Computed values

With G0W0 with the Wannier-Mott model (from r²SCAN), we obtain for AlGa2P3 (P3m1) (remark: with the binding by the Wannier-Mott model) a lowest zero-momentum exciton energy EX (G0W0/BSE) of 2.99 eV.

Calculations on molybdic oxide (MoO3) (P31m) with G0W0 with the Bethe-Salpeter equation (from r²SCAN) yield a lowest zero-momentum exciton energy EX (G0W0/BSE) of 3.52 eV and a calculated electron–hole binding energy counted in the optical gap E_opt of 0.71 eV.

With G0W0 with the Bethe-Salpeter equation (from r²SCAN), we obtain for Sc2Ti3O9 (C2/c) a lowest zero-momentum exciton energy EX (G0W0/BSE) of 3.94 eV and a calculated electron–hole binding energy counted in the optical gap E_opt of 0.65 eV.

Calculations on Au3Rb4Br (Cmcm) with G0W0 with the Wannier-Mott model (from r²SCAN) yield a lowest zero-momentum exciton energy EX (G0W0/BSE) of 1.13 eV.